Computed values

Task: estimate the DFT-r2SCAN result for GdCu2Sn2 [P4/nmm].
Answer: field gradient Vzz (Gd) 5.29 ×10²¹ V/m², field gradient's asymmetry (Gd) 0.00, quadrupole coupling size (Gd) 163 MHz and highest NQR line (Gd) 81.3 MHz